Computed values

| formula | symmetry | functional | result |
|---|---|---|---|
| K3Al2Bi3 | Cmcm | r²SCAN+rVV10 | nearest-neighbour Al–Bi distance 2.74 Å; nearest-neighbour K–Bi distance 3.48 Å |
| monoclinic LiTlHgS2 | C2/m, #12 | r²SCAN+rVV10 | nearest-neighbour Li–S distance 2.39 Å; nearest-neighbour Hg–S distance 2.45 Å; nearest-neighbour Tl–S distance 3.15 Å |
| MnPuO4(OH)2 | Cm | r²SCAN+U | nearest-neighbour O–H distance 1.01 Å; nearest-neighbour Pu–O distance 1.79 Å; nearest-neighbour Mn–O distance 1.87 Å |
| MnPa2Se6 | P21/c | r2SCAN meta-GGA | nearest-neighbour Mn–Se distance 2.58 Å; nearest-neighbour Pa–Se distance 2.73 Å |
| PaSc2Co2 | Immm | r2SCAN meta-GGA | nearest-neighbour Pa–Co distance 2.42 Å; nearest-neighbour Sc–Co distance 2.74 Å |
| Pd2AlBi | P4/mmm | r2SCAN meta-GGA | nearest-neighbour Pd–Al distance 2.63 Å; shortest Bi–Bi distance 3.15 Å |
| Mg5In4Sn | P4/mmm | r2SCAN meta-GGA | nearest-neighbour Mg–In distance 3.15 Å; nearest-neighbour Mg–Sn distance 3.18 Å |
| C15H11Cl2NOS | P-1 | r²SCAN+rVV10 | nearest-neighbour C–H distance 1.08 Å; nearest-neighbour C–O distance 1.22 Å; shortest C–C distance 1.38 Å; nearest-neighbour C–N distance 1.38 Å; nearest-neighbour C–Cl distance 1.74 Å; nearest-neighbour C–S distance 1.80 Å |
| orthorhombic CaIrSi | Pnma, #62 | r2SCAN meta-GGA | nearest-neighbour Ir–Si distance 2.43 Å; nearest-neighbour Ca–Si distance 2.95 Å |
| hexagonal Pr7Ni3 | P63mc, #186 | r2SCAN meta-GGA | nearest-neighbour Pr–Ni distance 2.83 Å |
| monoclinic La8Ag2Zn | C2/m, #12 | r2SCAN meta-GGA | nearest-neighbour La–Ag distance 3.01 Å; nearest-neighbour La–Zn distance 3.20 Å |
| monoclinic Y3Au3Zn8 | C2/m, #12 | r2SCAN meta-GGA | shortest Zn–Zn distance 2.49 Å; nearest-neighbour Au–Zn distance 2.58 Å; nearest-neighbour Y–Zn distance 3.02 Å |
| FrRa2Zn2F9 | R3m | r2SCAN meta-GGA | nearest-neighbour Zn–F distance 1.97 Å; nearest-neighbour Ra–F distance 2.80 Å; nearest-neighbour Fr–F distance 3.02 Å |
| orthorhombic U2Ta3Ge4 | Pnma, #62 | r2SCAN meta-GGA | nearest-neighbour Ta–Ge distance 2.63 Å; shortest Ge–Ge distance 2.66 Å; nearest-neighbour U–Ge distance 2.87 Å |
| tetragonal Mg2IrPd | P4/mmm, #123 | r2SCAN meta-GGA | nearest-neighbour Mg–Ir distance 2.70 Å; nearest-neighbour Mg–Pd distance 2.70 Å |
| 2H-CsNiF3 | - | r²SCAN+U | nearest-neighbour Ni–F distance 2.02 Å; nearest-neighbour Cs–F distance 3.13 Å |